First-principles data

CsTl2OCl [P4/mbm] by GAM → N(E) within ~0.4 eV of EF 0.134 states/eV per atom